At the HSE06 hybrid DFT level, ilmenite-type zinc metatitanate [R-3, rhombohedral] (ε = +1% along [0001], all other strain components zero) shows an average nearest-neighbor distance of 1.903 Å, a shortest O–neighbor distance in the first coordination shell of 1.868 Å and a maximum first-shell O–neighbour separation r_max of 2.258 Å. According to DFT (PBEsol), LaTiNi2Ge2 [P-3m1] (+3% biaxial strain in the (0001) plane) has a N(E) within ~0.2 eV of E_F of 0.710 states/eV per atom, a strain energy E_s of 23.95 meV per atom and a ⟨σ_∥⟩ (tension positive) of 7.564 GPa. At the HSE06 hybrid DFT level, NaLiGeTeO6 [R3, rhombohedral] (ε_biax = -1% in the (0001) plane) shows a lattice strain Δd/d_0 of the (0001) planes of 0.499 %. According to r2SCAN meta-GGA, NbCo2 [P6_3/mmc, hexagonal] (-4.5% biaxial (10-10) strain at constant perpendicular cell length) (remark: doubtful) has a magnetic moment per atom of 0.85 μB/atom. At the DFT (PBEsol) level, ordered Cu2HgSi0.5Ge0.5S2Se2 [P1, triclinic] (at 8 GPa) shows a m_e* of 0.31 m0. At the r2SCAN meta-GGA level, InGaP2 [P3m1] (+1.5% biaxial strain in the (0001) plane) shows a direction-averaged hole mass m_h (harmonic mean) of 0.257 m0, a strain energy E_s of 4.942 meV per atom and a ⟨σ_∥⟩ (tension positive) of 2.343 GPa. According to HSE06 hybrid DFT, AgIn2AsSe2 [I-4m2, tetragonal] has a calculated bandgap energy of 0.57 eV. According to GAM, ordered Mg0.125Cd0.5Zn0.375S [P3m1, trigonal] (under uniaxial strain of -1.6% in the [0001] direction) has a calculated bandgap energy of 1.83 eV. At the GFN1-xTB (tight binding) level, TaW3Se8 [Imm2, orthorhombic] (under uniaxial strain of +1.5% in the [100] direction) shows an atomic volume of 18.7 A^3/atom. According to r2SCAN meta-GGA, Cs2CuTlF6 [Fm-3m, cubic] (in the Rb2CuTlF6 lattice) has an average nearest-neighbor distance of 2.252 Å and an average of the 12 shortest interatomic distances from the Cs site of 3.080 Å. According to r2SCAN meta-GGA, Sr2PtO4 [Cmmm] has a m_e* of 1.70 m0. According to DFT (PBEsol), 2H-indium arsenide (ε = +3% along [0001], all other strain components zero) has a strain energy E_s of 7.675 meV per atom and a σ_uniaxial (tensile > 0) of 3.118 GPa.